DFT results

With r²SCAN, we obtain for monazite-type VPrO4 an energy offset between the first and second valence bands of 0.00 eV.
With HSE06, we obtain for TmPr2K3Te6 in C2/m (remark: 4f levels left out) a calculated bandgap energy of 1.89 eV.
Calculations on LiTlC2O6 in R-3 with r²SCAN yield an E_hull of 0.0 meV per atom, an atomisation energy per atom of 5.07 eV atom⁻¹, a density ρ of 5.31 g/cm³ and a ΔHf (incl. SOC) of -1.461 eV atom⁻¹.
With r²SCAN, we obtain for VTa3Ca3N8 in R-3m a mean atomic volume of 12.4 A^3/atom.
With r²SCAN+rVV10, we obtain for La4P3Te in P6_3/mmc a mean atoms-in-molecules (AIM) basin volume for La of 23.0 Å^3, a mean atoms-in-molecules (AIM) basin volume for P of 33.0 Å^3 and a mean atoms-in-molecules (AIM) basin volume for Te of 42.6 Å^3.
Calculations on Cu5MgSc6 in Cmmm with r²SCAN yield an absorption cross section per unit volume of a small sphere in water from 400 to 700 nm of 24 μm²/μm³ and an absorption cross section per unit volume of a small sphere in water from 700 to 1350 nm of 9.3 μm²/μm³.
With r²SCAN, we obtain for Al2RhMn in P4/mmm a DOS at EF of 0.36 per eV per atom.
With r²SCAN+rVV10, we obtain for NaK2Rb3I6 in C2/m a shortest Na–I bond length of 3.32 Å, a shortest K–I bond length of 3.48 Å and a shortest Rb–I bond length of 3.59 Å.